{"formula": "Li₂O", "sg": "Fm3̄m, #225", "case": "O-site P, 1/16 substitution", "xc": "r2SCAN", "ΔE_sub [eV]": 7.70}
{"formula": "HgSn₂PbTe₄", "sg": "Pmmm, #47", "case": "Sn-site Sb, 1/8 substitution", "xc": "r2SCAN", "remark": "doubtful: the cells may differ in a second way, such as a distortion that only some of them made, so their differences needn't come from the stated change", "ΔE_sub [eV]": 0.49}
{"formula": "Co₇Y₃Si₂", "sg": "C2/m, #12", "case": "Si-site Al, 1/6 substitution", "xc": "r2SCAN", "unit-cell parameter a [angstrom]": 8.879, "unit cell dimension b [angstrom]": 5.129, "lattice constant c [angstrom]": 8.258, "average of the 6 shortest interatomic distances from the doping site [angstrom]": 2.427, "lattice volume change on a per-atom basis [%]": 0.680}
{"formula": "Nb₂Ti₅ (0 0 1) surface", "sg": "C2/c, #15", "case": "13.4-Å-thick slab", "xc": "r2SCAN", "electron work function [eV]": 3.46}